Si2C3 (space group Imm2), under an applied pressure of 1 GPa by optB88-vdW => theoretical E_g 0.00 eV
KCsGe2P2 (space group P3m1) by HSE => theoretical minimum direct band gap 1.081 eV, median of the optical transition energies 4.289 eV
Ta3Si5C8 (space group P3m1) by mBEEF => atomic volume 11.6 Å3/atom
InBr (space group Cmcm) by PET-OMAD-S+D3(BJ) (machine-learned potential) (remark: without LO-TO splitting) => highest phonon wavenumber at q = 0 (without LO–TO splitting) 112 1/cm
BiIn2Au3Co2 (space group Pmm2), under an applied pressure of 4 GPa by GGA-PBEsol => electronic density of states near the Fermi level (within about 0.2 eV) 0.866 states/eV per atom, spin polarization near the Fermi level -54.15 %, maximum local spin moment 1.395 μ_B
GaCuBeSe3 (space group Cc), (001) in-plane biaxial strain of -0.5% by r²SCAN (remark: doubtful) => hole effective mass (harmonic mean over directions) 0.440 m_e
BaCrS2 (space group P4/nmm), spins parallel by AM05 => total magnetic moment per atom 0.99 μB/atom
NiCoZr2 (space group Amm2) by vdW-DF-C09 => theoretical E_g 0.00 eV
C4H20Cl6Ir2O6 (space group P-1) by r2SCAN+rVV10+SOC (remark: doubtful) => CBM effective mass 4.02 m_e
Na5CuN2 (space group I4/mmm), -0.5% uniaxial strain along [001] by LDA => electronic density of states near the Fermi level (within about 0.2 eV) 0.386 states/eV per atom, E_strained − E_unstrained 0.272 meV/atom, stress along the uniaxial loading direction (positive for tension) -0.643 GPa
Ni3PdZr2HfSb4 (space group Pm), (001) in-plane biaxial strain of -1.6% by GGA-PBEsol => theoretical E_g 0.00 eV
InPdV2Nb2 (space group Cmm2), [010] axis strained uniaxially by -2.4% by r²SCAN => electronic density of states near the Fermi level (within about 0.4 eV) 0.756 states/eV per atom, E_strained − E_unstrained 6.692 meV/atom, stress along the uniaxial loading direction (positive for tension) -5.171 GPa